At the r2SCAN level, RbCdClF2 [P4mm] shows a hole mass (in the ab plane) of 3.6 m_e.

According to r2SCAN, KLi₄Pd₃F₁₂ [Im3̄] has a states at the Fermi level per eV per atom of its element (Pd 4d) of 2.96 and a states at the Fermi level per eV per atom of its element (F 2p) of 0.19.

At the r2SCAN+U level, columbite-(Mn) (manganese niobate) shows a distance to the next valence band of its spin of 0.00 eV.

According to r2SCAN+rVV10, NaInSnS₄ [I4̄] has a volume of 26 Å³ per atom.

According to r2SCAN+rVV10, Y₄SnSb₃ [Pm3̄m] has a nearest neighbours (Y–Sb) of 3.09 Å and a nearest neighbours (Y–Sn) of 3.09 Å.

According to HSE06, NdNbO4 [C2/c] (remark: 4f levels left out) has a computed band gap of 5.3 eV.

According to r2SCAN, Rb₃NaZn₂F₉ [P3̄m1] has a site moments (Zn) of 0.16 μB.

At the r2SCAN level, fcc ruthenium shows an interband ε2 (3 eV) of 23 and an interband ε2 (5 eV) of 4.2.

According to r2SCAN, Rb₃ThF₇ [Cm] has a nearest neighbours (Th–F) of 2.29 Å and a nearest neighbours (Rb–F) of 2.75 Å.

According to r2SCAN, LaNi4In [F-43m] has a field gradient Vzz (La) of 0.00 ×10²¹ V/m², a field gradient Vzz (Ni) of -3.50 ×10²¹ V/m², a field gradient's asymmetry (Ni) of 0.00, a quadrupole coupling size (Ni) of 13.7 MHz, a highest NQR line (Ni) of 6.85 MHz and a field gradient Vzz (In) of 0.00 ×10²¹ V/m².

At the r2SCAN level, AmZr₂F₁₁ [Ibam] shows a site moments (Am) of 5.49 μB.

At the r2SCAN level, Sc₂IrIn [P4/mmm] shows a colour CIELAB (L*) of 76, a colour CIELAB (a*) of 2, a colour CIELAB (b*) of 4 and a colour CIELAB (C*) of 4.